1. AlGeHf (Cmcm, no. 63), -0.75% equibiaxial strain in (001): DFT (PBEsol) average volume per atom 17.4 Å3/atom
2. MgPd2Ta (Cmmm, no. 65): PET-MAD-S 1.6 (machine-learned potential) average volume per atom 15.9 Å3/atom